First-principles data

Task: estimate the DFT (r2SCAN) result for an O atom (bonded to 4 In; 3.18 Å from the defect) at an O vacancy (charge 0; the missing O was bonded to 3 In; nearest metals In at 1.4 Å, In at 2.1 Å, In at 2.4 Å, In at 3.3 Å and In at 3.3 Å) in In-Zn-O in the amorphous phase (In:Zn at. ratio 2:1) (remark: such values missed their lab check; a learned potential made the glass).
Answer: quadrupole coupling C_Q of ¹⁷O -1.98 MHz and field-gradient asymmetry η 0.36

Task: estimate the r²SCAN+rVV10 result for a free-standing rock-salt (Fm-3m) MgO(100) slab with 8 cation layers (2×2 cell, with 1 × (O replaced by 2 Cl) on each face per 35 Å² cell) (remark: not checked against measurements; the k-mesh can miss a band edge).
Answer: electron affinity (from the bulk band edge, mean of both faces) 2.87 eV

Q: What does HSE06 on r²SCAN+rVV10 geometries give for N in place of O at the 180° domain wall on (100) in tetragonal PbTiO3 (with a and b clamped to SrTiO3, charge -1, defect at (0, 0.5, 0.5) of the non-polar parent's cell, one defect per 65 Å² of wall) (remark: not checked against measurements; uncorrected for its images' field, which can attract the wall)?
A: The binding energy to the wall (positive if they attract) is 0.042 eV and the size of its energy difference between the two domains is 0.000 eV.

Q: What does optB88-vdW//rev-vdW-DF2 give for the elementary step AlH(CH$_{3}$)$_{2}$* → Al(CH$_{3}$)$_{2}$* + H* at the Al/Rh-terminated (110) surface of RhAl (remark: the same calculation in rev-vdW-DF2 missed its lab check; a bond is so stretched that an adsorbate may be little more than its pieces; the top lies below the separated reactants or products)?
A: The activation barrier from the adsorbed reactant is 0.06 eV.